First-principles data

According to EV93, a (100) film of Sr2ZnPAs (about 14 Å thick (on the ordered crystal's own axes)) has an ionization potential of 2.76 eV.